Computed values

Y3TaO7 (C2221) was studied in r2SCAN, where its conduction-band effective mass equals 1.60 mₑ.
KNaTa2O6 (P4/mmm) was studied in r2SCAN, where its conduction-band effective mass equals 0.46 mₑ.
ErBiI6 (C2) was studied in r²SCAN+rVV10, where its conduction-band effective mass equals 1.30 mₑ.
Within r2SCAN, Y4AlSiO8N (P21/c) is found to have a conduction-band effective mass of 0.59 mₑ.
Sr3Ca2Bi4 (P21/c) was studied in r²SCAN+rVV10, where its conduction-band effective mass equals 0.64 mₑ.
SrSc4Si5O17 (P21/m) was studied in r2SCAN, where its conduction-band effective mass equals 4.90 mₑ.
Within r2SCAN, Rb2K2Au2O (Immm) is found to have a conduction-band effective mass of 0.43 mₑ.
Rb2LaNpSe4 (P2/m) was studied in r²SCAN+rVV10, where its conduction-band effective mass equals 0.59 mₑ.
Tl3NbSe4 (I-43m) was studied in r²SCAN+rVV10, where its conduction-band effective mass equals 1.60 mₑ.
Within r2SCAN, CaC4O4 (I41/amd) is found to have a conduction-band effective mass of 2.50 mₑ.
Cs3Y(BO3)2 (P-3m1) was studied in r2SCAN, where its conduction-band effective mass equals 0.64 mₑ.
Within r²SCAN+rVV10, K2NpS3 (C2/m) is found to have a conduction-band effective mass of 15.00 mₑ.
Within r²SCAN+rVV10, Cs2Hg2UBr6 (C2/m) is found to have a conduction-band effective mass of 24.00 mₑ.
CoMn4O8 (R-3m) was studied in r²SCAN+U, where its conduction-band effective mass equals 1.70 mₑ.
NiCo2Ti3(PO4)6 (R3) was studied in r²SCAN+U, where its conduction-band effective mass equals 24.00 mₑ.
AgSbSe2 (C2/c) was studied in r²SCAN+rVV10, where its conduction-band effective mass equals 0.33 mₑ.
Within r²SCAN+rVV10, CsNaPuBr6 (P-31c) is found to have a conduction-band effective mass of 36.00 mₑ.
Within r²SCAN+U, MgCrV(PO4)2F2 (P1) is found to have a conduction-band effective mass of 4.90 mₑ.
Within r2SCAN, KLiMgS2 (I-4m2) is found to have a conduction-band effective mass of 0.33 mₑ.
Within r2SCAN, BaCN2 (R-3m) is found to have a conduction-band effective mass of 0.59 mₑ.
Within r²SCAN+rVV10, SrSnTeSe (Pmm2) is found to have a conduction-band effective mass of 0.31 mₑ.
BaScIO6 (P312) was studied in r2SCAN, where its conduction-band effective mass equals 0.72 mₑ.
Cs3Sc3NpS8 (R-3m) was studied in r²SCAN+rVV10, where its conduction-band effective mass equals 3.60 mₑ.
YAgTeSe (P21) was studied in r²SCAN+rVV10, where its conduction-band effective mass equals 0.59 mₑ.